First-principles data

monoclinic Cu4Zr2Se3S3 (#8) (-1.5% biaxial strain in the (001) plane) was studied in MN15, where its computed lowest direct band-gap energy E_dir equals 2.879 eV.